{"compound": "ordered Hf₀.₅Zr₀.₂₅Ti₀.₂₅O₂", "space_group": "C222, #21", "method": "MACE-MPA-0+D3(BJ) (machine-learned potential)", "formation energy per atom [eV/atom]": -3.55}
{"compound": "Ba₃GeO₅", "space_group": "I4/mcm, #140", "method": "DFT-PBEsol", "formation energy per atom [eV/atom]": -2.56}
{"compound": "Mo₂Ta", "space_group": "Cmcm, #63", "method": "WC", "remark": "doubtful: it includes the strain energy of another functional's geometry", "formation energy per atom [eV/atom]": -0.16}
{"compound": "TaHf₂C₃", "space_group": "I4/mmm, #139", "method": "DFT-PBEsol", "formation energy per atom [eV/atom]": -0.91}
{"compound": "Sn₂RbKO₃", "space_group": "R-3m, #166", "method": "DFT (r2SCAN)", "formation energy per atom [eV/atom]": -1.58}
{"compound": "Sn2SiGeSe8", "space_group": "P-1", "method": "MACE-MPA-0 (machine-learned potential)", "formation energy per atom [eV/atom]": -0.16}
{"compound": "D1a Ni₄W", "method": "DFT-PBEsol", "formation energy per atom [eV/atom]": -0.13}
{"compound": "MoTaS₂Se₂", "space_group": "Pm, #6", "method": "PET-MAD-S 1.6 (machine-learned potential)", "remark": "doubtful: it includes the strain energy of another functional's geometry", "formation energy per atom [eV/atom]": -0.95}